Computed values

r²SCAN+D3(BJ) run on Au₂Rb₂SeS [#38] finished: mean atomic volume = 30.2 Å³ per atom